DFT results

- IGZO (InGaZnO4) in P2/m, oxygen-hafnium pair (O_i–Hf_In), Ga and Zn ordered in rows, charge +1, on the In site with 6 O at 2.17 to 2.23 Å and the O site with 1 Ga at 1.94 Å and 3 In at 2.21 to 2.23 Å, atom: Ga with 4 O at 1.84 to 1.87 Å, 5.3 Å from the defect: r²SCAN ΔSCF (remark: such values missed their lab check, which had only other elements) Ga 2p core-electron binding energy shift (ΔCEBE) relative to the pristine lattice 0.53 eV, initial-state Ga 2p binding-energy shift with respect to the pristine crystal 0.55 eV, screening contribution to the Ga 2p binding-energy shift with respect to the pristine crystal -0.02 eV